formula, space group, system, method, result
(110) SrScAgSeTe₂ surface, Cmcm, 8.1 Å thick layer, hybrid DFT (HSE06), avg. NN distance r_NN 2.760 Å; geometric slab thickness excluding atomic radii 8.158 Å; separation of the closest pair of atoms 2.597 Å
ScNbGe, -, "(001) film, about 7 Å thick (on the ordered crystal's own axes), with La for the outermost Sc", DFT-PBEsol, avg. NN distance r_NN 2.797 Å; thickness between the outermost atoms 6.103 Å; shortest interatomic distance between a substituted site and the remainder of the film 2.975 Å
(100) Sc₂Ru₃In surface, Cmmm, 6.6 Å thick layer, DFT (r2SCAN), avg. NN distance r_NN 2.723 Å; geometric slab thickness excluding atomic radii 4.655 Å; separation of the closest pair of atoms 2.679 Å
SrNiSi2, -, "(11-20) film, about 10 Å thick (on the ordered crystal's own axes), with Ir for the outermost Ni", DFT-PBEsol, avg. NN distance r_NN 2.520 Å; thickness between the outermost atoms 8.508 Å; shortest interatomic distance between a substituted site and the remainder of the film 2.338 Å
(100) CoPt₅ surface, Cmmm, 7.7 Å thick layer, DFT (r2SCAN), avg. NN distance r_NN 2.667 Å; geometric slab thickness excluding atomic radii 5.716 Å; separation of the closest pair of atoms 2.628 Å
Sc₅SiSe₄, -, "(100)-oriented film, slab thickness ca. 9 Å, Miller indices {310} in the underlying cubic lattice, Te substitution at the outermost Se positions", DFT-PBEsol, avg. NN distance r_NN 2.600 Å; thickness between the outermost atoms 8.550 Å; shortest interatomic distance between a substituted site and the remainder of the film 2.797 Å
(110) HfVAu₄ surface, P4/mmm, 9.8 Å thick layer, DFT-PBEsol, avg. NN distance r_NN 2.763 Å; geometric slab thickness excluding atomic radii 7.478 Å; separation of the closest pair of atoms 2.677 Å
(110) bialkali antimonide CsK₂Sb surface, -, 12.1 Å thick layer, hybrid DFT (HSE06), avg. NN distance r_NN 3.643 Å; geometric slab thickness excluding atomic radii 9.674 Å; separation of the closest pair of atoms 3.559 Å
(010) TiV₃ surface, Cmcm, 8.6 Å thick layer, DFT (r2SCAN), avg. NN distance r_NN 2.473 Å; geometric slab thickness excluding atomic radii 6.425 Å; separation of the closest pair of atoms 2.390 Å
Nb2Co3Cu, Ama2, "(110) surface, 8.5 Å film", DFT (r2SCAN), avg. NN distance r_NN 2.442 Å; geometric slab thickness excluding atomic radii 7.647 Å; separation of the closest pair of atoms 2.257 Å
(001) Ti₅Ir₆Zn surface, Immm, 6.2 Å thick layer, DFT (r2SCAN), avg. NN distance r_NN 2.616 Å; geometric slab thickness excluding atomic radii 4.534 Å; separation of the closest pair of atoms 2.563 Å
La₃Y₂Au₃, -, "(001)-oriented film, around 11 Å in thickness, indices relative to the ordered structure's axes, outermost Y exchanged for Gd", DFT-PBEsol, avg. NN distance r_NN 3.006 Å; thickness between the outermost atoms 9.887 Å; shortest interatomic distance between a substituted site and the remainder of the film 2.864 Å
(010) ordered Ga₀.₄Al₀.₆As surface, Cm, 6.0 Å thick layer, hybrid DFT (HSE06), avg. NN distance r_NN 2.442 Å; geometric slab thickness excluding atomic radii 4.482 Å; separation of the closest pair of atoms 2.425 Å
(010) Mg₂ZnSi surface, Amm2, 9.7 Å thick layer, DFT (r2SCAN), avg. NN distance r_NN 2.550 Å; geometric slab thickness excluding atomic radii 8.166 Å; separation of the closest pair of atoms 2.385 Å
(101) Ti₄NbGa₃ surface, I4/mcm, 11.2 Å thick layer, DFT-PBEsol, avg. NN distance r_NN 2.611 Å; geometric slab thickness excluding atomic radii 9.907 Å; separation of the closest pair of atoms 2.483 Å
(11-20) HgP₂ surface, P6₃/mmc, 4.9 Å thick layer, DFT-PBEsol, avg. NN distance r_NN 2.493 Å; geometric slab thickness excluding atomic radii 3.194 Å; separation of the closest pair of atoms 2.177 Å